First-principles data

We ran r2SCAN on H interstitial defect in a low-density amorphous InGaZnO4 network (4.75 g cm⁻³) (charge -1, as a hydroxyl whose O is bonded to Ga at 1.96 Å, In at 2.23 Å, Zn at 2.25 Å, with the next O 2.69 Å from H) (remark: a learned potential made the glass; this method's wavenumbers just missed their lab check) and found that its calculated harmonic O-H stretch frequency is 3689 1/cm, its bond length d(O-H) is 0.969 Å and its q_Bader(H) is 0.57 e.
We ran r2SCAN on H interstitial in amorphous In-Ga-O (In:Ga = 1:2) (charge +1, as a hydroxyl whose O is bonded to Ga at 1.90 Å, Ga at 1.94 Å, with the next O 2.14 Å from H) (remark: a learned potential made the glass; this method's wavenumbers just missed their lab check) and found that its calculated harmonic O-H stretch frequency is 3496 1/cm, its bond length d(O-H) is 0.979 Å and its q_Bader(H) is 0.62 e.
When hydrogen interstitial (H_i) in a-In-Ga-Zn-O with In:Ga:Zn = 10:1:1 (charge +1, as a hydroxyl whose O is bonded to In at 2.08 Å, In at 2.13 Å, with the next O 1.91 Å from H) is calculated with r2SCAN (remark: a learned potential made the glass; this method's wavenumbers just missed their lab check), the calculated harmonic O-H stretch frequency is 3635 1/cm, the bond length d(O-H) is 0.970 Å and the q_Bader(H) is 0.61 e.
We ran r2SCAN on H interstitial in amorphous In-Zn-O (In:Zn = 1:5) (charge -1, as a hydroxyl whose O is bonded to Zn at 2.06 Å, Zn at 2.14 Å, Zn at 2.15 Å, with the next O 1.94 Å from H) (remark: a learned potential made the glass; this method's wavenumbers just missed their lab check) and found that its calculated harmonic O-H stretch frequency is 3491 1/cm, its bond length d(O-H) is 0.976 Å and its q_Bader(H) is 0.58 e.
When H interstitial in amorphous In-Zn-O (In:Zn = 1:3) (charge -1, as a hydroxyl whose O is bonded to Zn at 2.09 Å, Zn at 2.13 Å, In at 2.19 Å, with the next O 2.03 Å from H) is calculated with r2SCAN (remark: a learned potential made the glass; this method's wavenumbers just missed their lab check), the calculated harmonic O-H stretch frequency is 3559 1/cm, the bond length d(O-H) is 0.976 Å and the q_Bader(H) is 0.59 e.
When interstitial H in amorphous In-Ga-Zn oxide (In:Ga:Zn = 4:1:1) (charge +1, as a hydroxyl whose O is bonded to In at 2.21 Å, In at 2.25 Å, In at 2.30 Å, with the next O 1.6 Å from H) is calculated with r2SCAN (remark: a learned potential made the glass; this method's wavenumbers just missed their lab check), the calculated harmonic O-H stretch frequency is 2706 1/cm, the bond length d(O-H) is 1.018 Å and the q_Bader(H) is 0.62 e.
We ran r2SCAN on hydrogen interstitial (H_i) in a-In-Ga-Zn-O with In:Ga:Zn = 1:3:6 (charge -1, as a hydroxyl whose O is bonded to Ga at 1.87 Å, Zn at 2.08 Å, with the next O 1.78 Å from H) (remark: a learned potential made the glass; this method's wavenumbers just missed their lab check) and found that its calculated harmonic O-H stretch frequency is 3223 1/cm, its bond length d(O-H) is 0.990 Å and its q_Bader(H) is 0.62 e.
We ran r2SCAN on H interstitial in amorphous In-Ga-O (In:Ga = 1:5) (charge -1, as a hydroxyl whose O is bonded to Ga at 1.91 Å, Ga at 2.13 Å, Ga at 2.18 Å, with the next O 1.75 Å from H) (remark: a learned potential made the glass; this method's wavenumbers just missed their lab check) and found that its calculated harmonic O-H stretch frequency is 3457 1/cm, its bond length d(O-H) is 0.978 Å and its q_Bader(H) is 0.60 e.
We ran r2SCAN on interstitial H in amorphous In-Ga-Zn oxide (In:Ga:Zn = 5:1:6) (charge -1, as a hydroxyl whose O is bonded to Zn at 1.99 Å, Zn at 2.08 Å, In at 2.35 Å, with the next O 2.73 Å from H) (remark: a learned potential made the glass; this method's wavenumbers just missed their lab check) and found that its calculated harmonic O-H stretch frequency is 3675 1/cm, its bond length d(O-H) is 0.971 Å and its q_Bader(H) is 0.58 e.
When H interstitial in amorphous Ga-Zn-O (Ga:Zn = 2:1) (charge -1, as a hydroxyl whose O is bonded to Ga at 2.10 Å, Ga at 2.10 Å, Ga at 2.13 Å, with the next O 1.61 Å from H) is calculated with r2SCAN (remark: a learned potential made the glass; this method's wavenumbers just missed their lab check), the calculated harmonic O-H stretch frequency is 2846 1/cm, the bond length d(O-H) is 1.010 Å and the q_Bader(H) is 0.61 e.
When hydrogen interstitial (H_i) in a-In-Ga-Zn-O with In:Ga:Zn = 4:2:3 (charge -1, as a hydroxyl whose O is bonded to Zn at 2.12 Å, In at 2.24 Å, In at 2.31 Å, with the next O 1.6 Å from H) is calculated with r2SCAN (remark: a learned potential made the glass; this method's wavenumbers just missed their lab check), the calculated harmonic O-H stretch frequency is 3040 1/cm, the bond length d(O-H) is 0.996 Å and the q_Bader(H) is 0.60 e.
We ran r2SCAN on H interstitial in amorphous In-Zn-O (In:Zn = 2:1) (charge +1, as a hydroxyl whose O is bonded to Zn at 1.96 Å, In at 2.30 Å, In at 2.30 Å, with the next O 2.02 Å from H) (remark: a learned potential made the glass; this method's wavenumbers just missed their lab check) and found that its calculated harmonic O-H stretch frequency is 3561 1/cm, its bond length d(O-H) is 0.975 Å and its q_Bader(H) is 0.60 e.
When H interstitial in amorphous In-W-O (In:W = 5:1) (charge -1, as a hydroxyl whose O is bonded to In at 2.17 Å, In at 2.29 Å, In at 2.46 Å, with the next O 1.87 Å from H) is calculated with r2SCAN (remark: a learned potential made the glass; this method's wavenumbers just missed their lab check), the calculated harmonic O-H stretch frequency is 3474 1/cm, the bond length d(O-H) is 0.979 Å and the q_Bader(H) is 0.61 e.
We ran r2SCAN on hydrogen interstitial (H_i) in a-In-Ga-Zn-O with In:Ga:Zn = 3:2:1 (charge -1, as a hydroxyl whose O is bonded to Zn at 2.20 Å, In at 2.24 Å, In at 2.26 Å, with the next O 2.75 Å from H) (remark: a learned potential made the glass; this method's wavenumbers just missed their lab check) and found that its calculated harmonic O-H stretch frequency is 3717 1/cm, its bond length d(O-H) is 0.968 Å and its q_Bader(H) is 0.55 e.
We ran r2SCAN on interstitial H in amorphous In-Ga-Zn oxide (In:Ga:Zn = 2:2:1) (charge -1, as a hydroxyl whose O is bonded to Ga at 1.94 Å, In at 2.23 Å, In at 2.36 Å, with the next O 1.87 Å from H) (remark: a learned potential made the glass; this method's wavenumbers just missed their lab check) and found that its calculated harmonic O-H stretch frequency is 3376 1/cm, its bond length d(O-H) is 0.984 Å and its q_Bader(H) is 0.62 e.
When interstitial H in amorphous In-Zn oxide (In:Zn = 1:1) (charge +1, as a hydroxyl whose O is bonded to In at 2.09 Å, Zn at 2.21 Å, In at 2.24 Å, with the next O 1.72 Å from H) is calculated with r2SCAN (remark: a learned potential made the glass; this method's wavenumbers just missed their lab check), the calculated harmonic O-H stretch frequency is 2962 1/cm, the bond length d(O-H) is 1.005 Å and the q_Bader(H) is 0.62 e.
We ran r2SCAN on H_i in amorphous Ga2O3 (charge -1, as a hydroxyl whose O is bonded to Ga at 1.99 Å, Ga at 2.04 Å, Ga at 2.04 Å, with the next O 1.47 Å from H) (remark: a learned potential made the glass; this method's wavenumbers just missed their lab check) and found that its calculated harmonic O-H stretch frequency is 2757 1/cm, its bond length d(O-H) is 1.011 Å and its q_Bader(H) is 0.64 e.
When H interstitial in amorphous Ga-Zn-O (Ga:Zn = 1:1) (charge -1, as a hydroxyl whose O is bonded to Ga at 1.86 Å, Zn at 2.14 Å, with the next O 1.93 Å from H) is calculated with r2SCAN (remark: a learned potential made the glass; this method's wavenumbers just missed their lab check), the calculated harmonic O-H stretch frequency is 3480 1/cm, the bond length d(O-H) is 0.979 Å and the q_Bader(H) is 0.61 e.
When interstitial H in amorphous In-Ga-Zn oxide (In:Ga:Zn = 1:3:2) (charge -1, as a hydroxyl whose O is bonded to Ga at 1.83 Å, Zn at 2.19 Å, with the next O 1.94 Å from H) is calculated with r2SCAN (remark: a learned potential made the glass; this method's wavenumbers just missed their lab check), the calculated harmonic O-H stretch frequency is 3466 1/cm, the bond length d(O-H) is 0.979 Å and the q_Bader(H) is 0.60 e.
We ran r2SCAN on H interstitial in amorphous In-Ga-O (In:Ga = 1:1) (charge +1, as a hydroxyl whose O is bonded to In at 2.16 Å, In at 2.36 Å, with the next O 2.2 Å from H) (remark: a learned potential made the glass; this method's wavenumbers just missed their lab check) and found that its calculated harmonic O-H stretch frequency is 3572 1/cm, its bond length d(O-H) is 0.976 Å and its q_Bader(H) is 0.59 e.
We ran r2SCAN on hydrogen interstitial (H_i) in a-In-Ga-Zn-O with In:Ga:Zn = 2:3:1 (charge -1, as a hydroxyl whose O is bonded to Ga at 1.90 Å, Ga at 1.98 Å, with the next O 1.65 Å from H) (remark: a learned potential made the glass; this method's wavenumbers just missed their lab check) and found that its calculated harmonic O-H stretch frequency is 2980 1/cm, its bond length d(O-H) is 1.003 Å and its q_Bader(H) is 0.64 e.
When H_i in amorphous In2O3 (charge +1, as a hydroxyl whose O is bonded to In at 2.23 Å, In at 2.28 Å, In at 2.29 Å, with the next O 1.91 Å from H) is calculated with r2SCAN (remark: a learned potential made the glass; this method's wavenumbers just missed their lab check), the calculated harmonic O-H stretch frequency is 3326 1/cm, the bond length d(O-H) is 0.986 Å and the q_Bader(H) is 0.62 e.
When H interstitial in amorphous In-Zn-O (In:Zn = 5:1) (charge +1, as a hydroxyl whose O is bonded to In at 2.16 Å, In at 2.25 Å, with the next O 1.88 Å from H) is calculated with r2SCAN (remark: a learned potential made the glass; this method's wavenumbers just missed their lab check), the calculated harmonic O-H stretch frequency is 3434 1/cm, the bond length d(O-H) is 0.981 Å and the q_Bader(H) is 0.58 e.
We ran r2SCAN on interstitial H in amorphous In-Ga-Zn oxide (In:Ga:Zn = 5:1:3) (charge -1, as a hydroxyl whose O is bonded to In at 2.25 Å, In at 2.33 Å, In at 2.42 Å, with the next O 1.76 Å from H) (remark: a learned potential made the glass; this method's wavenumbers just missed their lab check) and found that its calculated harmonic O-H stretch frequency is 3254 1/cm, its bond length d(O-H) is 0.988 Å and its q_Bader(H) is 0.61 e.